Simulation summary

We ran r2SCAN on a neutral Cr-on-Mo antisite (Cr_Mo) (site 1 of 2) in Mo3CrN4 (P-6m2, hexagonal) (32-atom host supercell) (remark: doubtful) and found that its electronic DOS in a window of about ±0.4 eV centered on the Fermi energy is 0.553 states/eV per atom.

When Cd-site In (In_Cd) in Li2CdPd (Fm-3m, cubic) (dopant: In, 25%) is calculated with PBEsol (remark: doubtful), the electronic DOS in a window of about ±0.4 eV centered on the Fermi energy is 0.281 states/eV per atom.

When a neutral W-on-Al antisite (W_Al) in TaNb2W4Al (P4/mmm, tetragonal) (32-atom host supercell) is calculated with r2SCAN, the electronic DOS in a window of about ±0.4 eV centered on the Fermi energy is 0.755 states/eV per atom.

We ran r2SCAN on a neutral S-on-Mo antisite (S_Mo) in TiMoS3Se (P3m1, trigonal) (24-atom host supercell) (remark: doubtful) and found that its electronic DOS in a window of about ±0.4 eV centered on the Fermi energy is 0.441 states/eV per atom.